{"compound": "ordered GaTe0.5Se0.5", "space_group": "P3m1, No. 156", "method": "rev-vdW-DF2", "formation energy from the elements [eV atom⁻¹]": -0.4}
{"compound": "Co2Ni2Cu3", "space_group": "Imm2, No. 44", "system": "8 GPa", "method": "optB88-vdW", "electronic density of states near the Fermi level (within about 0.2 eV) [states/eV per atom]": 1.039, "spin polarization near E_F [%]": -67.29, "largest local magnetic moment (spin contribution) [Bohr magnetons]": 1.498}